1. Al₄P₃Sb (space group Amm2), -3.6% axial strain in the [100] direction: DFT-PBEsol lowest zone-center optical phonon frequency (negative if imaginary) 49.26 1/cm, lattice thermal conductivity at 300 K, averaged over x, y and z 26.45 W/(m·K), average lattice thermal conductivity of the isotopically pure crystal at 300 K 26.72 W/(m·K)
2. MgCd₃S₄ (space group P3m1): DFT-PBEsol lowest zone-center optical phonon frequency (negative if imaginary) 34.87 1/cm, average high-frequency dielectric constant 5.612, long-wavelength refractive index n∞ averaged over polarisation directions 2.369
3. MgHgS₂ (space group I4̄2d): PBEsol+D3(BJ) lowest zone-center optical phonon frequency (negative if imaginary) 24.55 1/cm
4. MgPd₂ (space group Fd3̄m): MACE-MPA-0 (machine-learned potential) lowest zone-center optical phonon frequency (negative if imaginary) -54.22 1/cm
5. Cs3Rb2AuSb2 (space group R-3m): r²SCAN+D3(BJ)-ATM lowest zone-center optical phonon frequency (negative if imaginary) 33.05 1/cm, average high-frequency dielectric constant 6.201, long-wavelength refractive index n∞ averaged over polarisation directions 2.490
6. Mg₃Y (space group Pm3̄m): DFT (r2SCAN) lowest zone-center optical phonon frequency (negative if imaginary) 160.8 1/cm
7. LaPt₂Al (space group R3̄m): DFT-PBEsol lowest zone-center optical phonon frequency (negative if imaginary) 92.52 1/cm, phonon-limited in-plane resistivity ρab at 300 K 12.56 μΩ cm, phonon-induced electrical resistivity in the c direction at 300 K 23.87 μΩ cm, total EPC strength λ 0.341, electron mean free path λ (300 K) 9.643 nm
8. A15 V₃Pt, (001) biaxial strain, ε∥ = +2.4%, ε⊥ = 0: DFT-PBEsol lowest zone-center optical phonon frequency (negative if imaginary) 83.71 1/cm
9. ScZn2SbO6 (space group R3): MACE-MPA-0 (machine-learned potential) lowest zone-center optical phonon frequency (negative if imaginary) 83.96 1/cm
10. IrRh₇ (space group Fm3̄m): DFT-PBEsol lowest zone-center optical phonon frequency (negative if imaginary) 125.8 1/cm, total EPC strength λ 0.379, electron mean free path λ (300 K) 7.415 nm
11. Cu₂Ga₂Se₃Te (space group C2): PET-MAD-S 1.6+D3(BJ) (machine-learned potential) lowest zone-center optical phonon frequency (negative if imaginary) 53.45 1/cm
12. MgLu2SnO6 (space group R-3): DFT (r2SCAN) lowest zone-center optical phonon frequency (negative if imaginary) 120.3 1/cm, average high-frequency dielectric constant 3.759, long-wavelength refractive index n∞ averaged over polarisation directions 1.939, double refraction (ne − no) -0.011